DFT results

Q: What does AM05 give for intermetallic In4Sn in C2/m (+1.5% (001) biaxial strain, out-of-plane dimension fixed)?
A: The density of states within about 0.2 eV of the Fermi energy is 0.450 states/eV per atom, the elastic strain energy is 4.231 meV per atom and the ⟨σ∥⟩ (tension positive) is 1.464 GPa.

Q: What does r2SCAN give for intermetallic Mo2WAl in Fm-3m (lattice parameters set to Ti2WAl values)?
A: The density of states within about 0.2 eV of the Fermi energy is 0.849 states/eV per atom, the Fermi velocity averaged over the Fermi surface is 4.266 10⁵ m/s, the orientationally averaged unscreened plasma frequency is 5.351 eV and the direction-averaged ρλ is 8.446 10⁻¹⁶ Ω m².

Task: estimate the HSE06 result for intermetallic In4RhCu in I422.
Answer: density of states within about 0.2 eV of the Fermi energy 0.322 states/eV per atom

Q: What does r2SCAN give for the hafnium niobium tungsten phosphide HfNb2WP4 in Pmm2?
A: The density of states within about 0.2 eV of the Fermi energy is 0.323 states/eV per atom.